Computed values

Formula & Space group & System & Theory & Remark & Result \\
\hline
two-atom system of uncharged Ne and Pt in free space & - & lowest electronic state found, interaction energy divided by the bare nuclear Coulomb repulsion & scalar-relativistic r2SCAN & not checked against measurements; lacks spin-orbit coupling, which matters here & screening function (1.5 Å apart) 0.000977; screening function (1.6 Å apart) 0.000646; screening function (1.8 Å apart) 0.000316; screening function (2 Å apart) 0.000180; screening function (2.2 Å apart) 8.21e-05; screening function (2.4 Å apart) 3.66e-05 \\
CHNH₂ adsorbed on the Mo(321) surface & - & - & r2SCAN+rVV10//rev-vdW-DF2 & the same calculation in rev-vdW-DF2 missed its lab check & formation energy (against CH4(g), NH3(g) and H2(g)) 0.43 eV \\
gas-phase dissociative ionization e⁻ + BEt2Cl → BEt2 + Cl⁺ + 2 e⁻ & - & - & B2GP-PLYP-D3(BJ)//ωB97X-D3(BJ) & not checked against measurements & thermochemical threshold energy at 0 K 18.18 eV \\
TiSi₂(001) (Strukturbericht C54, clean surface) & - & surface Ti atom (bonded to 7 Si, and to N of the adsorbate; 0.2 Å above the adsorbate-free surface's top heavy atom) beside intact adsorbed SiMe3(NMe2), adsorption density 0.64 nm⁻² & r2SCAN ΔSCF on r2SCAN+rVV10 geometries & its lab check passed, but had no case like this; the thin slab distorts; the surface is metastable, as it has a lower form; its calibration, in a metal, may not carry over; a bond of the surface opens & core-level Ti 2p3/2 binding energy (from the Fermi level, calibrated to one measured line) 454.14 eV \\
beta-Ga₂O₃ & - & C-F pair (C_{O}–F_{O}), charge +1, on the O site with 3 Ga at 1.84 to 1.94 Å, atom: F with 3 Ga at 1.91 to 2.26 Å, part of the defect & r2SCAN meta-GGA & - & Bader charge of F (ground state) -0.79 e \\
acetic acid adsorbed on bare β-Si3N4(0001) & - & coverage 0.67 × 10¹⁴ cm⁻², molecular state & HSE06-D3//r2SCAN+rVV10 & not checked against measurements; the surface is metastable, as it has a lower form; at best metastable, as a reacted form is lower in r2SCAN+rVV10 & adsorption energy (negative if bound) -2.88 eV \\
AlN(10-10), with one NH2 on each top Al and one H on each top N & - & band of the Al-N stretch of NH2 bonded to Al and Hf (one mode per cell) at the reacting site after the step N-H* + HfCl4 → N-HfCl3* + HCl, 0.9 nm² cell & rev-vdW-DF2 & not checked against measurements; the product may have lower forms; less sure, as it couples to atoms that were held & infrared intensity (per cell, field normal to the surface) 4.9 km/mol \\
*CH₃O → *CH₃ + *O on t-WSi₂(112) (tetragonal phase, Si-terminated) & - & - & rev-vdW-DF2 & not checked against measurements; the surface itself rearranges & reaction energy (each species adsorbed separately) -1.00 eV \\
interstitial H in amorphous In-Ga-Zn oxide (In:Ga:Zn = 3:1:1) & - & mean over 8 sites with 1 In + 1 Zn around the site, Fermi level at the conduction band minimum, against ½H2 & HSE06 hybrid DFT & a learned potential made the glass; not checked against measurements & formation energy (charge -1, counting only the hydride at -1) 1.45 eV \\
amorphous InGaZnO4 (cooled at 3 K/ps) & - & O atom (bonded to 1 In, 1 Ga and 1 Zn; 3.90 Å from the defect) at interstitial H (charge +1; as a hydroxyl; nearest metals Ga at 2.3 Å, Ga at 2.6 Å, In at 2.8 Å, In at 3.1 Å and In at 3.1 Å) & HSE06 on r2SCAN geometries & such values missed their lab check; a learned potential made the glass & quadrupole coupling C_Q of ¹⁷O 4.71 MHz \\
first transition state in the aqueous cleavage of the Si-O bond of Si(OH)2-O in the ring Si(OH)2O(SiH2O) (a cluster model of strained SiO2) by HF with H3O⁺ & - & 3 further explicit waters, etchant at 1 mol/L, its parts already together, associative path; at this point: Si-F forms and 2 H transfers & ωB97M-V/SMD//B3LYP-D4 & - & Si-O Wiberg bond order (bond to the leaving group) 0.64; intrinsic atomic orbital charge on the central Si 1.92 e; intrinsic atomic orbital charge on the leaving O -1.05 e; Si-F Wiberg bond order (forming bond) 0.14 \\
surface reaction WOBr₂_ads → WOBr_ads + Br_ads on single-crystal W(110) & - & - & harmonic transition-state theory on r2SCAN+rVV10//rev-vdW-DF2 & the same calculation in rev-vdW-DF2 missed its lab check on barriers; an earlier saddle may be higher & log10 of the forward rate constant in s⁻¹ (200 °C) 12.9; log10 of the forward rate constant in s⁻¹ (300 °C) 12.8; log10 of the forward rate constant in s⁻¹ (400 °C) 12.7; log10 of the backward rate constant in s⁻¹ (300 °C, per site at unit coverages) 3.8 \\
CuAl2 & I4/mcm & O-O pair (interstitial O), θ phase structure, 96-site supercell & RPBE on rescaled r2SCAN geometries & not checked against measurements; only an order of magnitude, with no vibrational entropy & log10 of the equilibrium pairing constant (the pairs' concentration over the product of the lone atoms', all per host atom, in dilute solution at 100 °C) 5.6; log10 of the equilibrium pairing constant (the pairs' concentration over the product of the lone atoms', all per host atom, in dilute solution at 400 °C) 3.3 \\
bare monoclinic HfO2(001) & - & C atom (bonded to H, N and C; one of 2 alike) of intact adsorbed pyridine, coverage 0.95 per nm² & PBEsol ΔSCF on r2SCAN+rVV10 geometries & not checked against measurements; the surface is metastable, as it has a lower form; a bond of the surface opens & core-level C 1s binding-energy shift (relative to C bonded to H, N and C in gaseous pyridine) 0.36 eV \\
NiSi & Pnma, orthorhombic & dissolved Na, chemical potentials bounded by the elemental phases or spontaneous vacancy formation, competing compounds not considered & PBEsol on r2SCAN geometries & the same calculation in r2SCAN missed its lab check & equilibrium activation energy of diffusion by Si vacancies, from its most stable site (Ni-rich) 2.39 eV; equilibrium activation energy of diffusion by Si vacancies, from its most stable site (Si-rich) 3.57 eV \\
Sb_i in a-SiN:H ([H] = 20 at.%) & - & in the +3 charge state, mean over the most stable site of each cell & r2SCAN meta-GGA & this method missed its lab check; the glass is a bond-switching model; the guest binds to a flaw of the glass in some cells & distance from Sb to its nearest atom 2.06 Å \\
substitutional Ge on the Sn site in freestanding SnO monolayer & - & - & r2SCAN+rVV10 & such values missed their lab check & transition level above valence band (0/-1) 3.30 eV; transition level below conduction band (0/-1) 0.12 eV; transition level relative to the vacuum level (0/-1) -2.56 eV \\
non-crystalline In–Ga–Zn oxide with [In]:[Ga]:[Zn] = 1:2:1 & - & In atom (neighbours O at 2.08, 2.09, 2.16, 2.18 and 2.25 Å; nearest metal Ga at 3.18 Å; 4.52 Å from the defect) at an O vacancy (charge +1; the missing O was bonded to 1 In, 2 Ga and 1 Zn; nearest metals Ga at 1.8 Å, In at 1.9 Å, Ga at 2.5 Å, Zn at 2.6 Å and Ga at 3.8 Å) & r2SCAN meta-GGA & not checked against measurements; a learned potential made the glass; this method's Ga and In couplings were 30 to 70% too small in two measured radicals; the isotropic part lacks core polarization; this form is never the stable one in HSE06 & isotropic ¹¹⁵In hyperfine coupling 102 MHz; principal ¹¹⁵In hyperfine value (smallest in size) 100 MHz; principal ¹¹⁵In hyperfine value (middle in size) 101 MHz; principal ¹¹⁵In hyperfine value (largest in size) 105 MHz \\
Ru(0001), with a quarter layer of O in hcp hollows (2×2) & - & C atom (bonded to 3 H and N; one of 2 alike) of intact adsorbed HNMe2, coverage 0.99 per nm² & r2SCAN on r2SCAN+rVV10 geometries & - & Bader charge of C (ground state) 0.28 e; Bader charge of C (with the core hole, counting its charge) -0.81 e; adsorbate's gain of Bader electrons with the core hole (which overstates the charge transfer) 0.31 \\
an isolated pair of neutral N and Hg atoms & - & lowest electronic state found, head-on collision, by centre-of-mass energy & scalar-relativistic r2SCAN & not checked against measurements & distance of closest approach (at 1000 eV) 0.4795 Å; distance of closest approach (at 3000 eV) 0.3208 Å \\
rs-Al₀.₈₃Sc₀.₁₇N with 8.33 cation% Y & - & fully relaxed, single Al₃₆Sc₈Y₄N₄₈ SQS & r2SCAN+rVV10 & not checked against measurements & lattice constant a 4.218 Å \\
CF3 adsorbed on Ir(211) & - & - & rev-vdW-DF2 & this method missed its lab check & formation energy (against HF(g), CH4(g) and H2(g)) 1.73 eV \\
an isolated pair of neutral H and Co atoms & - & lowest electronic state found, relative to the separate atoms & scalar-relativistic Hartree-Fock & not checked against measurements & interaction energy (0.6 Å apart) 33.95 eV; interaction energy (0.7 Å apart) 20.13 eV; interaction energy (0.8 Å apart) 12.44 eV; interaction energy (0.9 Å apart) 7.851 eV; interaction energy (1 Å apart) 4.885 eV; interaction energy (1.1 Å apart) 2.708 eV \\
two-atom system of uncharged Mn and Te in free space & - & lowest of the calculated electronic states & scalar-relativistic r2SCAN & - & highest occupied orbital energy (0.3 Å apart) -6.00 eV; highest occupied orbital energy (0.35 Å apart) -4.11 eV; highest occupied orbital energy (0.4 Å apart) -5.32 eV; highest occupied orbital energy (0.45 Å apart) -5.97 eV; highest occupied orbital energy (0.5 Å apart) -5.50 eV; highest occupied orbital energy (0.6 Å apart) -4.75 eV \\
SiC & P6₃mc, hexagonal & As on Si's site at the C core of the basal 30° Shockley partial, 4H polytype, Burgers vector 1/3⟨1-100⟩, line along ⟨11-20⟩, glide plane (0001), core structure: glide set, with its core atoms paired along the line, one defect per 12.3 Å of line & r2SCAN meta-GGA & not checked against measurements & transition level above the bulk valence band (+1/0, at the core) 1.27 eV; transition level above the bulk valence band (0/-1, at the core) 1.46 eV \\
Mo-doped polar orthorhombic (Pca2_1) HfO₂ with Mo on 6.25% of the cation sites and compensating vacancies on 3.12% of the cation sites & - & cell and ions relaxed to zero stress, single Hf₂₉Mo₂O₆₄ SQS cell, single-domain state, 1 along the long axis, 3 along P measured from the fluorite phase & r2SCAN meta-GGA & not checked against measurements & piezoelectric constant d33 -2.9 pm/V; piezoelectric constant d31 -12.8 pm/V; piezoelectric constant d32 -3.3 pm/V; piezoelectric constant d15 -7.0 pm/V; piezoelectric constant d24 4.4 pm/V; piezoelectric constant d33,f of a clamped film (along c) -6.16 pm/V \\
amorphous indium gallium zinc oxide (In:Ga:Zn = 1:3:6 in atomic ratio) with interstitial hydrogen & - & avg. over sites & r2SCAN meta-GGA & a learned potential made the glass; not checked against measurements & lowest single-hop barrier (charge +1, the proton moves to another O) 0.68 eV \\
CHF₃ adsorbed at the fluorinated (1̄11) face of monoclinic ZrO₂, 18.0 F per square nanometre & - & coverage 0.75 × 10¹⁴ cm⁻², molecular state & HSE06-D3//r2SCAN+rVV10 & not checked against measurements; the surface is metastable, as it has a lower form & adsorption energy (negative if bound) -0.29 eV \\
low quartz (SiO₂) & - & substitutional Pb impurity at the Si site, ground-state structure at each charge state q & DD-r2SCAN & a doubtful state; not checked against measurements & relaxation volume (charge -2, Fermi level at the valence band top) 30.8 Å³; relaxation volume (charge -2, Fermi level at the conduction band bottom) -10.5 Å³; slope of the formation energy with tensile biaxial strain in the (001) plane (charge -2, Fermi level at the valence band top) -179 meV/%; slope of the formation energy with tensile strain under uniaxial stress along [100] (charge -2, Fermi level at the valence band top, minimum over orientations) -122 meV/%; slope of the formation energy with tensile strain under uniaxial stress along [100] (charge -2, Fermi level at the valence band top, maximum over orientations) -18 meV/% \\
gas-phase dissociative ionization e⁻ + EtC≡CEt → CH3CH2CCCH2CH2⁺ (rearranged) + H + 2 e⁻ & - & parent molecule: 3-hexyne & r2SCAN-D4//ωB97X-D3(BJ) & - & thermochemical threshold energy at 0 K 10.51 eV \\
O_i near the a-HfO₂/a-InGaZnO₄ interface & - & 0.5 Å into the amorphous HfO2 from interface 1, bonded to 1 O + 1 Zn at charge +2, bonded to 1 Hf + 1 In + 1 Zn at charge -2 & HSE06 hybrid DFT & one site in one model; includes a wider rearrangement of the stack; the defect moves or rebonds away from this site; not converged with the cell's size; its depth differs with its charge; this method missed its lab check & effective correlation energy U (charge -1) -1.38 eV \\
Si-I & - & Al-N pair (Al_{Si}–N_{Si}), charge -1, spin 1/2, about Cs symmetry, nucleus: Si with 4 Si at 2.35 to 2.36 Å, 5.84 Å from the atom with the most spin, mean of 2 alike & HSE06 hybrid DFT & the isotropic part lacks core polarization & principal ²⁹Si hyperfine value (smallest in size) -17.5 MHz; principal ²⁹Si hyperfine value (middle in size) -18.0 MHz; principal ²⁹Si hyperfine value (largest in size) -23.6 MHz \\